First-principles data

crystal & symmetry & case & functional & remark & Δσ_ideal/σ_ideal(pure host) [%] \\
\hline
Ru & P6₃/mmc & ordered substitutional alloy with Os occupying 1/16 of the Ru sites, P-6m2 Ru₁₅Os cell, zero net charge, [0001] tensile loading, transverse and shear stresses relaxed & DFT (r2SCAN) & not checked against measurements; earlier instabilities weren't tested; the pure host has one before its peak; too small to tell from the k-mesh's error & -1.6 \\